Computed values

Formula, Case, Functional, Remark, Result
dissociation of adsorbed Ru(tmm)(CO)3 into adsorbed Ru(CO)3 and adsorbed tmm on Ru(10-15) bearing 11.8 H atoms per nm², "1.69 nm² cell, tmm: trimethylenemethane", optB88-vdW//rev-vdW-DF2, the same calculation in rev-vdW-DF2 missed its lab check on clean surfaces' barriers; a ligand is bound by another atom than usual, activation barrier from the adsorbed reactant 0.80 eV
the gas-phase dissociative electron attachment e⁻ + Hf(OMe)3(OSiMe3) → Hf(OMe)2(OSiMe3) + OCH3⁻, -, PBE0-D3(BJ)//ωB97X-D3(BJ), not checked against measurements, thermochemical threshold energy at 0 K 3.56 eV